DFT results

Formula; Space group; System; Functional; Result
U2Co3Al9; Cmcm; -; DFT-r2SCAN; mean formation energy of a set of vacancies 1.80 eV
K2CdSnO4; P2/c; -; r2SCAN+rVV10; formation energy -1.75 eV atom⁻¹
chalcopyrite cadmium silicon arsenide(110) surface; -; -; r2SCAN+rVV10; surface energy σ 0.76 J/m²
Fe3Rh4Si; R-3m; -; DFT-r2SCAN; "theoretical density 9.60 g/cm^3; energy relative to competing phases 19 meV/atom; energy of cohesion 5.46 eV atom⁻¹; density of states at the Fermi level 0.51 per eV per atom"
tau-Ti3Co20B6(111) surface; -; -; DFT-r2SCAN; workfunction 4.59 eV
Cu2BeGeS4; I-42m; -; r2SCAN+rVV10; bulk modulus 92 GPa
AcCuIn4; Cmcm; -; DFT-r2SCAN; mean atomic volume 24.9 Å³ per atom
B2 FeCo; Pm-3m; (110) surface; DFT-r2SCAN; "Ead of O using r²SCAN -0.87 eV; Ead of C using r²SCAN 1.95 eV; difference in adsorption energies (C minus O) at the r²SCAN level 2.82 eV"
Hf4NiBi2; I4/mcm; -; DFT-r2SCAN; "theoretical density 12.65 g/cm^3; energy relative to competing phases 10 meV/atom; energy of cohesion 5.26 eV atom⁻¹; density of states at the Fermi level 0.87 per eV per atom"
V5GeSi2; Fmmm; -; DFT-r2SCAN; "G 127 GPa; Young's modulus E 305 GPa"
MgPd2In3(421) surface; Cmcm; -; DFT-r2SCAN; workfunction 4.24 eV
zinc titanium nitride(10-14) surface; R-3m; -; DFT-r2SCAN; ionization potential 4.55 eV